DFT results

With PBEsol (partly with r²SCAN force constants) + T-matrix and Boltzmann transport, we obtain for B on Si's site in 4H-SiC (P63mc) (4H polytype, hexagonal (h) Si site, charge -1, no free-carrier scattering, 1e20 defects/cm³, averaged over directions) (remark: the same calculation in r2SCAN missed its lab check on dopants that give free carriers) a phonon thermal conductivity at 300 K with the defect's mass mismatch but unchanged force constants of 365 W/(m·K).